At the HSE06 level, cubic gallium monophosphide shows an isotropic on-site force constant of P of 13.5 eV/Å².

At the r2SCAN level, a Si dangling bond (backed by two Si and one O) with added F near the interface of HfO2/nitrided SiO2 on Si(001) (0.4 Å deep in Si, interface 4, bottom Si(001)/SiO₂ interface) (remark: one site in one model; the site was built around H, so may be tight; a lower structure may be missing; not checked against measurements) shows a binding energy of F relative to a free F atom (positive if bound), charge state 0 before and after binding of 6.32 eV, a binding energy relative to an isolated F atom with the Fermi level at the Si valence band maximum (positive = bound) of 6.32 eV, a F binding energy with respect to the isolated atom, Fermi energy at the centre of the Si band gap (positive if binding is favourable) of 6.32 eV and a binding energy Eb with respect to a free F atom (EF at the Si CBM, Eb > 0 if bound) of 6.32 eV.

According to PBE0-D3(BJ)//ωB97X-D3(BJ), the gas-phase reaction Ru(C2H5)Cp(CO) + cyclo[NHSiH2NHSiH2] → RuH(cyclo[NSiH2NHSiH2])(C2H5)Cp(CO) (second reactant: a molecular model of a silazane ring of two Si; surface modeled: silicon nitride) (remark: not checked against measurements; a structure keeps a stray imaginary mode; a species has a lower, rearranged form) has a 298 K reaction enthalpy of 48.6 kJ mol⁻¹.

According to HSE06-D3(BJ)//r²SCAN+rVV10, the reaction O-H* + TaCl5 → O-TaCl4* + HCl (first ligand exchange) on m-HfO₂(-111) surface with mixed hydroxylation, 2.3 bridging and 2.3 terminal OH per nm² (1.31 nm² supercell) (remark: r2SCAN+rVV10 missed its lab check on barriers; other bonds change too; the saddle may be that of another motion) has an energy barrier measured from the adsorbed state of 1.30 eV, an ETS − E(separated reactants) of -2.08 eV, a reverse activation barrier with an intermediate as starting state of 0.26 eV and a ΔE‡_overall, largest rise from any state to a subsequent one, desorption step included of 1.92 eV.

According to r2SCAN, an ordered alloy with scandium at a site fraction x = 1/4 on the aluminum sublattice of aluminium nitride (AlN) [P6₃mc] (WZ, Al₃ScN₄ cell, P3m1, net charge 0, full Sc (0001) planes, pure shear on the (10-10)[-12-10] slip system, other σij relaxed) has a τ_true(γ = 21%) of 13.9 GPa, a τ_true(γ = 22.8%) of 13.6 GPa and a τ_true(γ = 24.5%) of 13.0 GPa.

According to r²SCAN + Kubo-Greenwood on PBEsol geometries, N atoms randomly occupying interstitial sites in titanium disilicide (TiSi₂) [Fddd] (mean over directions with stationary atoms, 11.9 defects for every 100 sites of the host lattice) (remark: not checked against measurements; a cell changed shape, which a film might not allow) has a residual electrical resistivity of 165 μΩ cm and a residual electrical resistivity normalized by defect concentration of 14 μΩ cm per % of sites.

At the scalar-relativistic LDA level, an isolated pair of neutral Ga and Ru atoms (lowest electronic state found, relative to the separate atoms) (remark: not checked against measurements) shows an interatomic potential at 2.2 Å of -3.534 eV.

At the r²SCAN+rVV10//rev-vdW-DF2 level, Mo adlayer on the Si-terminated Mo₃Si(110) surface (supercell area of 1.35 nm²) (remark: not checked against measurements; lies above a mixture of thinner and denser layers in rev-vdW-DF2) shows an average formation energy per adsorbate at a coverage of 14.8 nm⁻², relative to bulk Mo of 0.50 eV.